First-principles data

r2SCAN+rVV10 run on BiMg2Li2As in P21/m, m/n superlattice, m = 4, n = 4 finished: DOS near E_F (about ±0.4 eV) = 0.107 states/eV per atom
PBE run on Ni2PtPdGe4 in Pm, m/n superlattice, m = 1, n = 1 finished: DOS near E_F (about ±0.4 eV) = 0.324 states/eV per atom
LDA run on Ni2RuPdGe2Si2 in Pm, m/n superlattice, m = 2, n = 2 finished: DOS near E_F (about ±0.4 eV) = 0.271 states/eV per atom
PBE+D3(BJ) run on ordered Sn0.5Ge0.5Se2 in P-3m1, m/n superlattice, m = 2, n = 2 finished: DOS near E_F (about ±0.4 eV) = 0.248 states/eV per atom
PBE run on ordered NiSi0.25Ge0.75 in Pm finished: DOS near E_F (about ±0.4 eV) = 0.323 states/eV per atom
PBE run on CeYCu4Si2Ge2 in P4mm, 1 + 1 superlattice finished: DOS near E_F (about ±0.4 eV) = 0.774 states/eV per atom, spin polarization near E_F = 33.24 %, maximum local spin moment = 0.395 Bohr magnetons
PBEsol run on HfZrCoP in Pm, 1 + 1 superlattice finished: DOS near E_F (about ±0.4 eV) = 0.790 states/eV per atom
PBEsol run on Au2PtPd in P-6m2, m/n superlattice, m = 1, n = 1 finished: DOS near E_F (about ±0.4 eV) = 0.651 states/eV per atom, isotropic shear modulus μ (Hill approximation) = 52.60 GPa, polycrystalline Young's modulus (Hill) = 145.5 GPa, c11 = 320.1 GPa, c12 = 174.0 GPa, c13 = 146.8 GPa
PBE run on Al2ZnNa6 in C2/m finished: DOS near E_F (about ±0.4 eV) = 0.459 states/eV per atom
r2SCAN+rVV10 run on PtNiCu in P3m1 (remark: doubtful) finished: DOS near E_F (about ±0.4 eV) = 0.753 states/eV per atom, spin polarization near E_F = -55.11 %
PBE run on ordered Zn0.5Cd0.5S in Pmmn, m/n superlattice, m = 4, n = 4 finished: DOS near E_F (about ±0.4 eV) = 0.090 states/eV per atom
BLYP run on ordered Hf0.25Zr0.75C in Cmmm finished: DOS near E_F (about ±0.4 eV) = 0.157 states/eV per atom
PBE run on Ni2PAs in P-6m2 finished: DOS near E_F (about ±0.4 eV) = 0.518 states/eV per atom
PBEsol run on HgZnMn6CN in P4mm, m/n superlattice, m = 1, n = 1 finished: DOS near E_F (about ±0.4 eV) = 0.807 states/eV per atom, spin polarization near E_F = -10.72 %, maximum local spin moment = 2.885 Bohr magnetons
PBEsol run on Ru6ScZrC2 in P4/mmm, m/n superlattice, m = 2, n = 2 finished: DOS near E_F (about ±0.4 eV) = 0.470 states/eV per atom
LDA run on MoGeSi in I4mm finished: DOS near E_F (about ±0.4 eV) = 0.177 states/eV per atom